## Al3 Mg1 Pd4 (Im3̄m)
r²SCAN results
flat-surface solar absorptance: 24 %
−ε_1/ε_2 at 633 nm: 3.62
reflectance (633 nm): 85 %
luminous transmittance in daylight (10 nm film): 67 %
polarization contrast in reflectance at 633 nm: 0 points

## F1 K2 P3 Th2 (P6̄m2)
GW (G0W0 from r2SCAN) results
calculated band gap: 1.69 eV